{"formula": "Bi₇AsS₁₂", "sg": "Pm, monoclinic", "xc": "r2SCAN+D3(BJ)", "ΔEf [eV atom⁻¹]": -0.47}
{"formula": "SrHfO₃ (strontium hafnium oxide)", "sg": "R-3c, rhombohedral", "xc": "HSE06", "remark": "doubtful: it includes the strain energy of another functional's geometry", "ΔEf [eV atom⁻¹]": -3.45, "experiment": "SrHfO3 (monoclinic): formation enthalpy = -1783.6 kJ/mol (298 K)"}
{"formula": "Ir2CuAl", "sg": "Fm-3m", "xc": "WC", "remark": "doubtful: it includes the strain energy of another functional's geometry", "ΔEf [eV atom⁻¹]": -0.33}
{"formula": "Mn2Fe2Ni", "sg": "I4mm", "xc": "r2SCAN+rVV10", "remark": "doubtful: it includes the strain energy of another functional's geometry", "ΔEf [eV atom⁻¹]": 0.03}
{"formula": "AuInSn", "sg": "F-43m", "xc": "HSE06", "ΔEf [eV atom⁻¹]": -0.18}
{"formula": "ordered Mg₀.₂Zn₀.₈Se", "sg": "R3m, rhombohedral", "xc": "rev-vdW-DF2", "ΔEf [eV atom⁻¹]": -0.78}
{"formula": "ZnCu₂Ba₂O₂Se₂", "sg": "I4/mmm, tetragonal", "xc": "LDA", "remark": "doubtful: it includes the strain energy of another functional's geometry", "ΔEf [eV atom⁻¹]": -1.57}
{"formula": "Al₃ScO₆", "sg": "P-6m2, hexagonal", "xc": "PBEsol", "ΔEf [eV atom⁻¹]": -2.98}
{"formula": "LuSi (lutetium monosilicide)", "sg": "Cmcm, orthorhombic", "xc": "MS-B86bl", "ΔEf [eV atom⁻¹]": -0.77}
{"formula": "AgV₃", "sg": "Cmmm, orthorhombic", "xc": "SevenNet-l3i5 (machine-learned potential)", "ΔEf [eV atom⁻¹]": 0.20}
{"formula": "HfTi3Rh4As4", "sg": "P-43m", "xc": "PET-OMAD-S (machine-learned potential)", "ΔEf [eV atom⁻¹]": -0.91}
{"formula": "Ga₂InSb₃", "sg": "Cmc2₁, orthorhombic", "xc": "LDA", "remark": "doubtful: it includes the strain energy of another functional's geometry", "ΔEf [eV atom⁻¹]": -0.11}
{"formula": "GaIn₄P₂As₃", "sg": "R3m, rhombohedral", "xc": "r2SCAN+D3(BJ)-ATM", "remark": "doubtful: it includes the strain energy of another functional's geometry", "ΔEf [eV atom⁻¹]": -0.37}
{"formula": "GaCa₂SbO₆", "sg": "C2/m, monoclinic", "xc": "HSE06", "ΔEf [eV atom⁻¹]": -2.28}
{"formula": "ZnAu₂AsS₄", "sg": "I-42m, tetragonal", "xc": "PET-OMAD-S (machine-learned potential)", "ΔEf [eV atom⁻¹]": -0.06}
{"formula": "Be₄PbSSe₄", "sg": "I-4m2, tetragonal", "xc": "LDA", "remark": "doubtful: it includes the strain energy of another functional's geometry", "ΔEf [eV atom⁻¹]": -0.67}